We ran a mean-field microkinetic model on optB88-vdW//rev-vdW-DF2 (worse than guessing on published processes) on thermal ALD of W on W(110) from WCl6, then (CH3)3CNH2 (doses: 10 Pa for 2 s then 100 Pa for 10 s, with 5 s purges) (remark: this model missed its lab check; no growth of W, with solid WCl4 favoured; that may be false, as this functional puts deposition too far uphill) and found that its net W growth per cycle at 100 °C is 0.00 atoms/nm². We ran r2SCAN with HSE06 band edges on selenium replacing oxygen (Se_O) in cubic O₃Y₂ (growth conditions chosen to minimise the dopant's formation energy, chemical potentials of -4.2 eV (Se) and -6.46 eV (O) referenced to the elements) (remark: not checked against measurements) and found that its defect formation energy ΔHD,q (q = +3, EF = EV) is -1.50 eV. When an ordered monolayer of the thiol C12H26S (R-SH → RS* + H*, R = dodecyl, H* on a surface anion) on bare (110)-oriented RuO₂ surface (3.4 molecules/nm², 2 per cell) is calculated with rev-vdW-DF2 (remark: r2SCAN+rVV10's magnetism here may be an artefact; without spin, though the layer may be magnetic), the number of gauche defects in the chains is 0 per cell, the mean molecule–substrate bond count is 1 per molecule and the mean S_ads–Ru_surf bond length is 2.33 Å. We ran BEEF-vdW + harmonic transition-state theory on rescaled rev-vdW-DF2 geometries and vibrations on outdiffusion of carbon at the Al₃Ta(110) surface with Al termination (1.4 × 10¹⁴ C atoms/cm², migration from the most favorable site 2.15–5 Å deep to the most favorable one no deeper than 2.15 Å) (remark: not checked against measurements; a whole plane shifted sideways, so it may depend on the slab's size; a lower route may have been missed) and found that its log₁₀(k/s⁻¹) at 200 °C is -9.6, its log₁₀(k/s⁻¹) at 300 °C is -5.6 and its log₁₀(k/s⁻¹) at 400 °C is -2.8. When the phosphorus-vacancy pair (P_Ge–V_Ge) in diamond-cubic Ge (space group Fd3̄m) (M_tot = 1 μ_B at q = -2, M_tot = 0 μ_B at q = -3) is calculated with HISS + one-dimensional multiphonon theory with HSE06 coupling (remark: other routes probably dominate; such values missed their lab check badly, and real capture can be far faster), the electron capture cross section by direct multiphonon emission at 300 K for the defect in charge state -2 is 9e-17 cm². We ran rev-vdW-DF2 on AlH3(N(CH3)3) adsorbed on Al-terminated RuAl(100) precovered with 2.5 Me-amd per nm² (1.61 nm² cell, Me-amd: N,N'-dimethylacetamidinate) (remark: this method missed its lab check on clean surfaces) and found that its surface binding energy of the adsorbate, Eb (negative if bound) is -1.61 eV. We ran HSE06 hybrid DFT on the fluorine-fluorine pair (F_O–F_O) in ordered Hf₀.₅Zr₀.₅O₂ (space group Pc) (polar orthorhombic phase, Hf and Zr in alternate (001) planes, charge +1, spin 1/2, on the O site with 1 Hf and 2 Zr at a mean 2.11 Å and the O site with 2 Hf and 1 Zr at a mean 2.11 Å, about C1 symmetry, nucleus: O with 2 Zr at 2.13 to 2.14 Å and 2 Hf at 2.13 to 2.28 Å, 2.13 Å from the atom with the most spin) (remark: this charge is never the stable one) and found that its a_iso(¹⁷O) is -1.77 MHz, its uniaxial hyperfine constant b of the oxygen-17 nucleus (A∥ = a + 2b) is -6.18 MHz, its e²qQ/h for ¹⁷O is 1.10 MHz, its asymmetry parameter η is 0.68, its atomic spin population (Voronoi partitioning) is 0.067 electrons and its Np↑ − Np↓ in the atom's PAW sphere is 0.017 electrons. We ran r2SCAN meta-GGA on a Zn atom (bonded to 4 O; 3.86 Å from the defect) at interstitial H (charge -1; as H on metal; nearest metals Zn at 1.6 Å, In at 2.2 Å, Zn at 2.4 Å, Zn at 3.1 Å and In at 3.3 Å) in amorphous ternary oxide containing indium and zinc in a mole ratio of 1 to 2 (remark: not checked against measurements; a learned potential made the glass; usually not the lowest form at this charge; without the cell's charged background, about 0.2 eV higher per unit of positive charge; with the core hole its sign may differ) and found that its initial-state zinc 1s core-electron binding energy minus its mean value in the film without defects is 0.06 eV and its initial-state zinc 1s core-electron binding energy minus that of the same atom without the defect is 0.00 eV. When the second transition state in the aqueous cleavage of the Sc-O bond of Sc(OH)2(H2O)-OSi(OH)3 (a cluster model of a silicate of Sc) by HF with H3O⁺ (3 further explicit waters, etchant at 1 mol/L, its parts already together, a path on which the metal first binds the new group; at this point: 2 H transfers) is calculated with B3LYP-D4/C-PCM, the Sc–O distance to the leaving group is 2.194 Å and the modulus of the imaginary frequency ωi is 749 cm⁻¹. When the reaction SiHCl3* → SiHCl2* + Cl* on Si-terminated NbSi2(10-12) precovered with 11.7 F per nm² (1.53 nm² cell) is calculated with harmonic transition-state theory on r2SCAN+rVV10//rev-vdW-DF2 (remark: the same calculation in rev-vdW-DF2 missed its lab check on clean surfaces' barriers; the layer has a lower arrangement that the search missed; the barrier may be too high, as the path starts above the reactants' lowest state; the surface itself rearranges; counts from the reactant's rearranged layer; the top may be too high, as its layer is in a higher form than the reactant's; may include a further rebuilding of the surface), the base-10 logarithm of the reaction probability per incident gas molecule at 300 °C, if not blocked by the layer is -15.8. We ran r2SCAN meta-GGA on interstitial H in wurtzite BeO (space group P63mc) (net spin 0 μB at charge +1 and 1 μB at charge 0, in a metastable form at charge +1) (remark: one charge is never the lowest (negative U); one vibration describes it poorly; from an extrapolated curve; such barriers missed their lab check, and real ones can be far lower) and found that its height of the crossing point above the initial-state minimum in the configuration coordinate diagram, electron capture at q = +1 is 0.03 eV and its non-radiative electron-capture barrier by Marcus theory, starting from charge state +1 is 0.00 eV. We ran HSE06 on r2SCAN geometries on GaSb (space group F-43m) doped with Be to 1.1×10²¹ cm⁻³ (6.25% substitution of Ga) (non-SOC calculation, ordered array of charge-neutral dopants, undoped r2SCAN+rVV10 cell parameters) (remark: not checked against measurements) and found that its free holes per dopant is 1 and its calculated intrinsic band gap of the host material is 0.838 eV. When interstitial O near the interface of HfO2/SiO2 on Si(110) (1.1 Å into the amorphous HfO2 from interface 3, the second interface of SiO2 with HfO2, bonded to 3 Hf + 1 O at charge 0, bonded to 2 Hf at charge -2, Fermi level at the VBM of Si, against O2 molecules) is calculated with HSE06 hybrid DFT (remark: one site in one model; its depth differs with its charge; not checked against measurements), the E_form(q = -2) is 0.04 eV. When the reaction Ti(CH3)2Cp2(g) + Si2H6(g) → TiSi2(s) + 4 CH3CCH(g) + 3 H2(g) is calculated with RPBE//rev-vdW-DF2 (remark: this method missed its lab check, putting depositions too far uphill), the electronic contribution to the reaction energy is 4.86 eV, the free energy change of the reaction at 200 °C, 1 bar of each gas is 0.91 eV, the free energy change of the reaction at 300 °C, 1 bar of each gas is 0.17 eV and the free energy change of the reaction at 400 °C, 1 bar of each gas is -0.57 eV. When a neutral Al atom on Si's site in biaxially strained (−3.0%) clean Si(001)-(2×1) (surface cell area 2.22 nm²) is calculated with HSE06-D3(BJ)//r2SCAN+rVV10 (remark: r2SCAN+rVV10 missed its lab check; its electronic state is in doubt; may include the trapping of the dopant's carrier), the ΔE(9→top), negative when favorable is -1.33 eV, the ΔE_seg (L9 → L3, trough site between dimer rows), <0 favourable is -0.36 eV, the energy of the atom in the fourth layer between the dimer rows relative to the ninth layer is -0.24 eV and the segregation energy from the ninth to the sixth atomic layer, negative if favourable is -0.05 eV. We ran DFT (PBEsol) on diffusion of the interstitial H along the Σ13 (510)[001] symmetric tilt grain boundary in diamond-cubic Si (q = 0) (remark: not checked against measurements; a filled level lies in the conduction band, so the defect's own charge may not be the cell's) and found that its migration barrier along the easiest direction, referenced to bulk is 0.15 eV and its migration barrier in the easiest direction minus the bulk's, plus the segregation energy is -0.40 eV.